compound, symmetry, method, volume [Å³/atom]
Al4GeSiTe2, I-42m, HSE06+D3, 25.5
Gd₃Si₂O₆Cl₅, C2/m, r2SCAN, 20.0
VGd₁₆Si₇O₄₀, P1, r2SCAN, 13.1
InTlNa₂SeS₃, R3m, r2SCAN, 22.3
Al₃ZnZr₁₂, Im-3m, r2SCAN, 20.8
NiBaAs₂O₇, P-1, r²SCAN+U, 14.0
GaBi₂TlO₆, Pcc2, r2SCAN, 15.3
GeIrO₄, Cmmm, HSE06, 10.0